Simulation summary

At the rev-vdW-DF2 level, the band of the Si-Si stretch of SiH3 bonded to Si (mixed with the motion of the slab's own bonds; one mode per cell) at the reacting site after the step SiH4(g) → SiH3* + H* (at the two atoms of one dimer (bare Si and bare Si)) on pristine Si(001)(2×1) (2.4 nm² cell) (remark: the product may have lower forms) shows a mean bond length ⟨r⟩ of the stretching bonds of 2.359 angstrom.